DFT results

Compound & Space group & Case & Functional & Remark & Result \\
\hline
bare Si0.5Ge0.5(100) in the p(2×2) buckled-dimer reconstruction & - & C atom (in CH3; bonded to 3 H, and to Si of the surface) of reacted AlMe3 (split into C2H6Al (on Ge and Si) and CH3 (on Si)), adsorbed at an areal density of 0.82/nm² & r²SCAN ΔSCF on r²SCAN+rVV10 geometries & its lab check passed, but had no case like this; one random arrangement of the alloy; other products may be lower & core-level C 1s binding energy (from the vacuum level of the adsorbate-free surface, calibrated to one measured line) 288.84 eV \\
interstitial N at the Σ3 (112)[1-10] symmetric tilt grain boundary in CsCl-type RuAl & - & one solute atom per 0.87 nm² & r²SCAN & not checked against measurements; the host has moments that may be an artifact & Rice-Wang change in the work of separation per solute atom (negative if embrittling) (solute at its most stable site on either fracture surface) -0.53 eV; change in the work of separation per area (solute at its most stable site on either fracture surface) -0.10 J/m²; free-surface segregation energy from an interstitial site in bulk RuAl (negative if bound) (solute at its most stable site on either fracture surface) -1.54 eV \\
monoclinic (P21/c) HfO2 with La on 6.25% of the cation sites and compensating vacancies on 1.56% of the O sites & - & stress-free, one quasi-random Hf30La2O63 cell & r²SCAN+rVV10 & not checked against measurements & energy relative to the polar Pca21 phase -16.8 meV per formula unit \\
hcp Ru(11-22) with a flat, clean surface & - & primitive surface cell & PBEsol + Boltzmann transport & the same calculation in r2SCAN missed its lab check & diffuseness 1 - p of electron scattering (share of drift momentum lost, 0 if specular) 0.761; added resistivity times thickness per surface of a thick film (averaged over current directions) 7.47 μΩ cm nm; added resistivity times thickness per surface of a thick film (current along [1-100]) 8.13 μΩ cm nm; added resistivity times thickness per surface of a thick film (current along [11-2-3]) 6.81 μΩ cm nm; diffuseness 1 - p of electron scattering (share of drift momentum lost, 0 if specular) (before relaxation) 0.744; added resistivity times thickness per surface of a thick film (if it were fully diffuse) 9.82 μΩ cm nm \\
bromellite (BeO) & - & Mo_i center & r²SCAN with HSE06 band edges & a lower state may be missing; a further charge may be stable & lowest stable charge -4 e \\
Mo3Si & #223 & randomly placed Si vacancies, 6.2 defects per 100 lattice sites, i.e. 25% of the Si sublattice & LDA on PBEsol geometries & - & density of states at the Fermi level 0.43 states/(eV atom) \\
Ni3Mg2Si Laves phase & - & - & RPBE & not checked against measurements & ballistic conductance per area (across the (0001) plane) 0.647 ×10¹⁵ S/m²; ballistic conductance per area (across the (10-10) plane) 0.322 ×10¹⁵ S/m²; ballistic conductance per area (across the (11-20) plane) 0.316 ×10¹⁵ S/m²; ballistic conductance per area (across the (10-11) plane) 0.342 ×10¹⁵ S/m²; ballistic conductance per area (mean over all planes) 0.436 ×10¹⁵ S/m² \\
5-layer stack of InSe in AbbA CaaC AbbA CaaC AbbA stacking & - & stacking notation starts at the bottom, capitals mark anions & rev-vdW-DF2 & not checked against measurements & mean electrostatic potential at layer 2's atoms minus layer 1's (from the bottom) 31.8 mV; mean electrostatic potential at layer 3's atoms minus layer 2's (from the bottom) -9.2 mV; mean electrostatic potential at layer 4's atoms minus layer 3's (from the bottom) 9.2 mV; mean electrostatic potential at layer 5's atoms minus layer 4's (from the bottom) -31.8 mV \\
Langmuir–Hinshelwood step SiN(CH3)2* + H* → HN(CH3)2* + Si* on Si-terminated NiSi2(111) & - & - & rev-vdW-DF2 & this method missed its lab check; the saddle is only one stage's, and another may be higher; DFT didn't follow the whole path & activation barrier from the separately adsorbed reactants 0.93 eV \\
amorphous SiOCN with 11 at.% H (Si40O40N18C10H14 model) & - & reaction Si-O + HF → Si-F + H-O of one molecule with one Si-O bond, average of 3 typical bonds & PBE0-D3(BJ) on r²SCAN+rVV10 geometries & the same calculation in r2SCAN+rVV10 missed its lab check on reaction energies; the glass is a bond-switching model; at some sites the attacked bond doesn't fully break & reaction energy (from the free gas and the empty glass, negative if favourable) 0.57 eV \\
amorphous InGaZnO4 & - & In atom (with a share of the trapped electrons; neighbours O at 2.13, 2.26, 2.32, 2.33 and 2.60 Å; nearest metal In at 2.93 Å; 2.01 Å from the defect) at an O vacancy holding one H (charge -1; as H on metal; the missing O was bonded to 2 In, 1 Ga and 1 Zn; nearest metals In at 1.6 Å, In at 2.0 Å, Zn at 2.2 Å, Ga at 3.3 Å and Ga at 3.4 Å) & HSE06 on r²SCAN geometries & such values missed their lab check, which had only other elements; a learned potential made the glass; metals trap two of the electrons, and in HSE06 such forms are almost never as stable as charge +1 & quadrupole coupling C_Q of ¹¹⁵In -290 MHz; field-gradient asymmetry η 0.81 \\
(101) face of alpha-cristobalite SiO2 carrying 4.9 hydroxyls per square nanometre as single silanols & - & Hf atom (in C6H17HfN2O2; bonded to 2 N and 2 O, and to 2 O of the surface) of the adsorbed product of the step O-Hf(NEtMe)3* + H2O2 → O-Hf(NEtMe)2(OOH)* + HNEtMe (earlier: Hf(NEtMe)4 binds at O-H and loses NEtMe as HNEtMe), adsorbed at an areal density of 0.61/nm² & HSE06 ΔSCF on r²SCAN+rVV10 geometries & not checked against measurements; the product may have lower forms; less sure for a transition metal in a compound & core-level Hf 4f7/2 binding-energy shift (relative to Hf bonded to 4 N in gaseous Hf(NEtMe)4) 1.13 eV \\